Relaxed structures from a DFT study of an O vacancy near the interface of orthorhombic HfO2(100) on amorphous Al2O3

They can include metastable forms and reference structures, such as a clean host or a free molecule. Learned potentials proposed many of the starting structures, and made any amorphous part.

A periodic cell (Al108Hf100O361), relaxed in HSE06:
569
Lattice="11.312 11.2991 0 -11.2096 11.2991 0 0 0 24.4026" pbc="T T T"
O 7.141 15.237 0.036
O -4.119 15.259 0.045
O -7.65 8.154 0.109
O 3.631 8.175 0.106
O -3.783 8.678 0.114
O 7.493 8.687 0.113
O -6.771 10.741 0.089
O -5.025 12.895 0.094
O 6.207 12.877 0.077
O 1.394 3.413 0.163
O -2.675 6.096 0.16
O 1.44 14.7 0.151
O -6.528 15.788 0.242
O 4.735 15.775 0.236
O -2.614 17.404 0.16
O -1.226 10.057 0.365
O 10.056 10.054 0.368
O -0.174 6.466 0.529
O -9.441 10.964 0.523
O -2.263 13.489 0.488
O 9.008 13.481 0.494
O -0.114 17.761 0.524
O 1.761 10.956 0.553
Hf -4.861 11.066 0.935
Hf 6.427 11.066 0.93
Hf -2.429 4.239 1.133
Hf 4.14 6.386 1.056
Hf -9.303 12.966 1.118
Hf 1.957 12.965 1.115
Hf -2.376 15.544 1.132
Hf 4.188 17.67 1.05
Hf -0.21 8.339 1.203
Hf -0.147 19.629 1.206
Hf 1.072 5.076 1.416
Hf 3.203 9.714 1.417
Hf 1.126 16.363 1.407
Hf -3.735 7.198 1.497
Hf -8.014 9.7 1.456
Hf -1.368 11.928 1.541
Hf 9.904 11.929 1.541
Hf -5.689 14.332 1.459
Hf 5.579 14.33 1.457
Hf -3.678 18.505 1.495
O -7.443 13.11 1.819
O 3.825 13.104 1.817
O 8.15 10.912 1.947
O -3.116 10.911 1.967
O -0.658 4.036 2.074
O 1.533 8.544 2.061
O -0.605 15.335 2.073
O 1.59 19.862 2.068
O -5.353 6.164 2.226
O 5.907 6.192 2.242
O 5.05 10.226 2.277
O -1.832 7.907 2.405
O -1.78 19.212 2.404
O 0.44 1.155 2.481
O 2.81 5.64 2.517
O -6.171 10.183 2.453
O 0.48 12.457 2.481
O 7.35 14.709 2.548
O 2.856 16.931 2.514
O -3.913 14.713 2.55
O -7.402 7.97 2.715
O 3.858 7.985 2.716
O -5.162 12.512 2.685
O 6.112 12.505 2.683
O 1.634 3.396 2.766
O -2.918 5.651 2.778
O -0.709 10.236 2.83
O 1.689 14.686 2.757
O -2.866 16.955 2.775
O -0.659 21.543 2.837
O 0.406 6.352 3.129
O -4.166 8.515 3.111
O 7.083 8.554 3.089
O -8.598 10.885 3.131
O 2.658 10.886 3.122
O 0.456 17.66 3.118
O -1.833 13.063 3.214
O 9.432 13.06 3.214
O -6.324 15.239 3.223
O 4.937 15.229 3.22
Hf -2.476 9.624 3.682
Hf 8.794 9.624 3.689
Hf -6.869 11.933 3.707
Hf 4.383 11.938 3.677
Hf -0.145 2.887 3.761
Hf -4.679 5.11 3.843
Hf 2.12 7.401 3.768
Hf -0.092 14.182 3.756
Hf -4.621 16.403 3.84
Hf 2.171 18.699 3.768
Hf 3.069 4.072 4.106
Hf -1.406 6.339 4.067
Hf -5.941 8.615 4.079
Hf 5.324 8.575 4.073
Hf -10.442 10.854 4.094
Hf 0.815 10.855 4.087
Hf -3.673 13.129 4.068
Hf 7.59 13.133 4.068
Hf 3.122 15.37 4.102
Hf -1.35 17.635 4.066
O 0.96 8.82 4.648
O -3.556 11.064 4.627
O 7.716 11.069 4.619
O -8.033 13.309 4.625
O 3.233 13.306 4.616
O 1.007 20.115 4.648
O -1.289 4.311 4.665
O -5.822 6.577 4.697
O 5.445 6.576 4.709
O -1.237 15.609 4.662
O 4.707 10.343 5.034
O 0.16 1.29 5.112
O 2.416 5.816 5.117
O -2.069 8.083 5.07
O -6.577 10.361 5.102
O 0.214 12.589 5.111
O 2.466 17.115 5.114
O -2.02 19.379 5.065
O -4.293 14.83 5.172
O 6.967 14.832 5.172
O -5.424 12.593 5.347
O 5.835 12.59 5.342
O 1.31 3.539 5.383
O -3.193 5.81 5.357
O -7.71 8.091 5.356
O 3.553 8.084 5.361
O -0.922 10.335 5.402
O 10.338 10.332 5.405
O 1.365 14.837 5.376
O -3.142 17.106 5.355
O -0.186 6.551 5.817
O -4.669 8.824 5.806
O 6.599 8.818 5.798
O -9.177 11.051 5.834
O 2.095 11.053 5.824
O -2.408 13.322 5.824
O 8.854 13.326 5.826
O -6.889 15.581 5.845
O 4.373 15.58 5.84
O -0.134 17.848 5.814
Hf -2.549 4.07 6.393
Hf 4.209 6.334 6.396
Hf -0.297 8.599 6.375
Hf -4.773 10.858 6.369
Hf 6.488 10.852 6.351
Hf -9.264 13.083 6.383
Hf 1.999 13.083 6.378
Hf -2.497 15.366 6.391
Hf 4.264 17.637 6.386
Hf -0.242 19.896 6.377
Hf 0.959 5.121 6.715
Hf -3.526 7.39 6.702
Hf 3.244 9.649 6.719
Hf -8.009 9.655 6.728
Hf -1.267 11.909 6.708
Hf 9.991 11.91 6.708
Hf -5.736 14.156 6.733
Hf 5.526 14.153 6.729
Hf 1.015 16.419 6.713
Hf -3.474 18.685 6.702
O -0.727 3.962 7.297
O -5.207 6.23 7.25
O 6.054 6.23 7.254
O 1.529 8.543 7.288
O -2.974 10.771 7.3
O 8.282 10.77 7.293
O -7.443 12.998 7.294
O 3.817 12.999 7.287
O -0.673 15.259 7.292
O 1.58 19.842 7.288
O 0.466 1.113 7.716
O 2.731 5.643 7.699
O -1.759 7.924 7.743
O 5.037 10.168 7.746
O 0.521 12.411 7.712
O -3.964 14.699 7.747
O 7.297 14.698 7.749
O 2.786 16.943 7.694
O -1.708 19.222 7.74
O -6.215 10.165 7.776
O 1.612 3.37 8.027
O -2.839 5.644 7.963
O -7.368 7.915 7.971
O 3.891 7.913 7.974
O -0.641 10.156 7.996
O -5.082 12.437 8.007
O 6.178 12.436 8.004
O 1.664 14.671 8.021
O -2.786 16.941 7.961
O -0.592 21.455 7.997
O 0.394 6.256 8.449
O 7.159 8.476 8.447
O 0.446 17.555 8.445
O -4.099 8.473 8.451
O 2.698 10.747 8.488
O -8.563 10.752 8.493
O -1.829 13.046 8.475
O 9.429 13.044 8.477
O -6.312 15.256 8.482
O 4.95 15.255 8.478
Hf -0.19 2.842 9.021
Hf -4.655 5.126 8.989
Hf 2.122 7.349 8.985
Hf -2.43 9.668 9.048
Hf 8.829 9.669 9.045
Hf -6.831 11.866 9.023
Hf 4.429 11.864 9.014
Hf -0.136 14.142 9.018
Hf -4.601 16.424 8.99
Hf 2.174 18.649 8.981
Hf -1.411 6.355 9.337
Hf -10.429 10.762 9.284
Hf 0.834 10.761 9.282
Hf 3.148 15.286 9.347
Hf -1.358 17.655 9.336
Hf 3.095 3.985 9.352
Hf -5.887 8.534 9.385
Hf 5.373 8.529 9.383
Hf -3.63 13.128 9.404
Hf 7.626 13.128 9.404
O -5.908 6.494 9.816
O 5.355 6.494 9.818
O 0.939 8.756 9.907
O -8.02 13.246 9.922
O 3.241 13.245 9.913
O 0.99 20.055 9.905
O -1.231 4.329 9.984
O -3.57 11.104 9.957
O 7.691 11.104 9.956
O -1.177 15.629 9.981
O 2.443 5.714 10.222
O 2.492 17.014 10.219
O 0.196 1.189 10.279
O 0.25 12.488 10.276
O -4.223 14.868 10.334
O 7.03 14.867 10.34
O -1.997 8.084 10.393
O -1.947 19.385 10.389
O -3.23 5.849 10.517
O -6.533 10.297 10.482
O 4.731 10.294 10.471
O -3.178 17.15 10.516
O -7.747 8.028 10.63
O 3.514 8.027 10.632
O -0.986 10.381 10.595
O 10.274 10.382 10.595
O 1.305 3.46 10.694
O -5.491 12.627 10.683
O 5.769 12.624 10.68
O 1.358 14.759 10.688
O -4.528 8.845 11.001
O 6.732 8.845 10.999
O -0.194 6.579 11.174
O -9.164 10.879 11.174
O 2.1 10.879 11.172
O -2.363 13.313 11.15
O 8.896 13.313 11.152
O -6.875 15.52 11.214
O 4.385 15.521 11.208
O -0.143 17.879 11.171
Hf -9.34 12.853 11.494
Hf 1.924 12.854 11.489
Hf -2.669 4.134 11.628
Hf 4.083 6.255 11.603
Hf -0.247 8.705 11.623
Hf -2.618 15.433 11.625
Hf 4.134 17.554 11.6
Hf -0.197 20.005 11.621
Hf -4.77 10.808 11.676
Hf 6.49 10.809 11.674
Hf 0.795 5.023 11.883
Hf -3.422 7.376 11.94
Hf 0.847 16.322 11.877
Hf -3.371 18.676 11.939
Hf -7.885 9.505 12.09
Hf 3.378 9.505 12.089
Hf -1.238 11.902 12.143
Hf 10.021 11.902 12.145
Hf -5.895 14.02 12.193
Hf 5.373 14.025 12.184
O -5.38 6.779 12.331
O 5.881 6.779 12.332
O -0.861 4.084 12.64
O -0.809 15.383 12.634
O 2.357 5.895 12.709
O -2.867 10.629 12.668
O 8.392 10.627 12.668
O -7.814 13.254 12.733
O 3.452 13.259 12.723
O 2.408 17.195 12.705
O 1.492 8.496 12.761
O 1.541 19.794 12.76
O 0.398 1.621 12.902
O 0.451 12.92 12.897
O -4.123 14.673 12.94
O 7.141 14.676 12.945
O -2.96 5.676 13.075
O -1.62 8.051 13.093
O -0.2 10.302 13.077
O -2.911 16.974 13.072
O -1.571 19.348 13.09
O -0.151 21.601 13.078
O -6.072 9.774 13.156
O 5.19 9.778 13.152
O -5.119 12.216 13.175
O 6.145 12.22 13.173
O -7.459 7.681 13.393
O 3.803 7.682 13.393
O -3.902 8.213 13.811
O 7.359 8.21 13.813
O -1.863 1.932 13.893
Al -0.331 2.948 13.928
O 1.361 3.857 13.874
Al -5.656 7.753 13.871
Al 5.605 7.75 13.874
O -8.41 10.402 13.873
O 2.854 10.403 13.872
O -1.812 13.231 13.888
Al -0.279 14.247 13.921
O 1.412 15.156 13.866
Al 2.102 7.132 14.018
Al -2.62 9.47 14.046
Al 8.639 9.469 14.047
Al 2.151 18.43 14.016
Al 2.929 14.177 14.15
O -6.809 15.058 14.12
O 4.455 15.066 14.109
Al 2.873 2.872 14.162
Al 1.185 9.877 14.164
Al 1.233 21.175 14.167
Al -3.312 14.005 14.334
Al 7.949 14.007 14.339
O 0.313 6.337 14.432
O 0.364 17.635 14.428
Al -3.598 5.706 14.72
Al -1.121 7.324 14.703
Al -3.55 17.006 14.716
Al -1.072 18.62 14.699
O -5.348 6.047 14.783
O 5.908 6.046 14.782
Al -4.844 11.628 14.802
Al 6.417 11.632 14.801
Al -7.071 9.913 14.98
Al 4.191 9.917 14.983
Al 4.457 5.132 15.182
O -3.515 10.51 15.228
O 7.743 10.511 15.228
Al 4.511 16.434 15.177
O 2.749 5.79 15.33
O 1.578 8.392 15.261
O 2.8 17.086 15.327
O 1.627 19.689 15.261
O -3.183 4.111 15.405
Al 0.969 4.936 15.379
O -1.263 9.018 15.361
O -3.135 15.411 15.396
Al 1.02 16.233 15.373
O -1.213 20.313 15.358
O -6.025 8.486 15.463
O 5.235 8.488 15.464
O -4.248 13.106 15.467
O 7.013 13.108 15.471
O -8.913 13.407 15.536
O 2.361 13.411 15.524
O -0.485 3.832 15.573
O -10.503 10.94 15.605
O 0.763 10.943 15.6
O -0.436 15.133 15.564
O -2.37 6.575 15.707
O -2.319 17.87 15.705
O -6.224 11.288 15.773
O 5.039 11.291 15.777
O -8.046 9.914 16.501
O 3.217 9.919 16.503
Al -9.588 12.203 16.497
Al 1.689 12.205 16.484
Al -0.296 9.931 16.553
Al -1.863 15.254 16.642
Al -0.252 21.225 16.554
Al -1.911 3.948 16.654
O 4.419 4.861 16.936
Al 2.2 8.616 16.919
Al -3.096 10.262 16.923
Al 8.155 10.262 16.925
O 4.472 16.157 16.93
Al 2.248 19.91 16.919
Al -5.177 8.109 16.971
Al 6.079 8.11 16.975
O 1.156 5.228 17.2
Al -3.917 13.284 17.159
Al 7.341 13.283 17.164
O 1.205 16.519 17.195
O -2.226 2.301 17.293
O -3.444 8.59 17.292
O 7.815 8.588 17.29
O -2.171 13.605 17.275
O -4.641 6.428 17.411
O -1.499 10.847 17.415
O 9.753 10.842 17.411
O -4.592 17.728 17.41
Al 2.909 5.653 17.458
Al -6.942 10.972 17.462
Al 4.321 10.973 17.471
Al 2.958 16.942 17.451
Al -2.733 6.856 17.629
Al -2.687 18.153 17.628
O 0.435 1.361 17.75
O 3.092 7.372 17.743
O -3.961 11.592 17.719
O 7.281 11.59 17.722
O 0.498 12.671 17.73
O 3.137 18.661 17.741
O 0.716 9.152 17.78
O -8.436 11.959 17.832
O 2.835 11.968 17.824
O 0.763 20.447 17.782
O -5.938 9.392 17.893
O 5.327 9.398 17.896
O -4.796 14.505 17.893
O 6.459 14.499 17.905
Al -5.303 16.139 17.897
Al 5.957 16.137 17.896
O -2.287 5.063 17.968
O -2.241 16.36 17.964
O -0.979 7.155 18.231
Al -1.161 12.466 18.229
O -0.929 18.444 18.23
Al 10.084 12.452 18.257
Al 0.209 5.859 18.568
Al 0.257 17.143 18.565
O -6.185 11.584 18.995
O 5.058 11.554 19.04
Al -9.583 12.405 19.15
Al 1.675 12.398 19.138
O 3.095 5.354 19.28
Al 0.043 8.339 19.28
O 3.144 16.638 19.274
Al 0.089 19.623 19.275
Al -4.348 11.417 19.434
Al 6.908 11.419 19.441
O 1.212 7.007 19.46
O 1.258 18.29 19.457
Al -6.281 9.217 19.582
Al 4.985 9.244 19.59
O 1.669 2.862 19.719
O -3.313 6.789 19.709
Al 3.051 7.252 19.735
O 1.712 14.158 19.704
O -5.392 16.238 19.661
O 5.862 16.231 19.658
O -3.261 18.088 19.707
Al 3.096 18.531 19.729
O -1.099 2.15 19.774
O -0.447 4.76 19.773
O -6.291 7.475 19.844
O 4.976 7.495 19.845
O -8.057 9.187 19.815
O 3.207 9.2 19.83
O -1.06 13.433 19.762
O -0.403 16.045 19.768
Al -2.258 5.143 19.941
O 0.507 11.155 19.94
O 8.835 11.513 19.919
Al -2.209 16.438 19.939
O -10.735 11.155 19.956
O -2.46 11.498 19.954
O -1.477 8.882 20.126
O -1.426 20.183 20.119
Al 3.043 3.894 20.223
Al 3.093 15.174 20.215
O -3.188 3.713 20.299
Al -4.987 6.447 20.325
Al 6.273 6.458 20.325
O -4.856 9.989 20.336
O 6.43 9.988 20.349
O -4.437 12.928 20.35
O -6.783 14.135 20.31
O 4.477 14.114 20.308
O -3.136 15.007 20.301
Al 0.091 3.229 20.402
Al -6.793 12.385 20.427
O 6.843 12.922 20.358
Al 0.136 14.511 20.396
Al 6.286 14.667 20.441
O -8.474 11.869 20.497
O 2.76 11.876 20.49
Al 4.438 12.364 20.477
Al -4.971 14.679 20.455
Al -1.054 10.566 20.639
Al 10.217 10.561 20.64
Al -2.651 13.289 20.614
Al 8.621 13.3 20.615
Al -9.215 10.221 20.725
Al 2.051 10.236 20.755
O 0.817 8.936 20.964
O 0.866 20.222 20.954
Al -2.396 7.681 21.128
Al -2.34 18.978 21.124
O -1.983 5.985 21.562
O -1.93 17.283 21.558
O 3.025 7.172 21.788
O 3.069 18.456 21.785
O 2.514 4.301 21.92
O -6.233 11.61 21.947
O 2.571 15.573 21.917
O -3.552 8.697 22.029
O 7.723 8.688 22.034
O 5.024 11.6 21.987
O 0.22 2.773 22.107
O -4.877 6.246 22.062
Al -4.964 10.272 22.086
Al 6.298 10.282 22.097
O 0.276 14.057 22.101
O -4.829 17.548 22.064
O -5.019 14.817 22.271
O 6.233 14.814 22.259
O 0.468 6.341 22.436
Al 0.274 8.095 22.391
O -8.499 10.079 22.403
O 2.777 10.099 22.427
O -1.021 10.556 22.389
O 10.251 10.556 22.39
O -2.51 13.369 22.384
O 8.749 13.367 22.386
O 0.523 17.627 22.431
Al 0.339 19.383 22.389
O -5.992 8.874 22.532
O 5.282 8.876 22.537
Al 2.13 5.904 22.635
Al 2.182 17.175 22.628
Al -7.691 8.532 22.785
Al 3.578 8.553 22.78
Al 1.791 2.993 22.9
O -1.434 7.977 22.891
Al 1.858 14.249 22.893
O -1.368 19.273 22.888
Al -4.705 7.764 23.096
Al 6.567 7.766 23.098
Al -7.581 11.452 23.097
Al -1.242 5.997 23.284
Al 3.775 11.389 23.3
Al 7.283 13.78 23.347
Al -1.186 17.297 23.279
Al -1.116 2.478 23.401
Al -2.456 9.565 23.384
Al 8.82 9.562 23.38
O -3.867 10.849 23.378
O 7.416 10.855 23.37
O -8.482 12.916 23.395
O 2.786 12.877 23.425
Al -3.955 13.793 23.369
Al -1.061 13.779 23.395
Al -5.184 16.275 23.39
Al 6.078 16.268 23.386
O -1.258 4.225 23.771
O 0.812 8.922 23.815
Al 0.247 10.663 23.782
O -1.207 15.525 23.768
O 0.876 20.214 23.812
Al 0.318 21.956 23.787
O -0.141 1.114 24.209
O -0.105 12.416 24.207
O -5.367 6.667 24.315
O 5.905 6.673 24.323
O 2.429 5.845 24.361
O 2.482 17.121 24.353
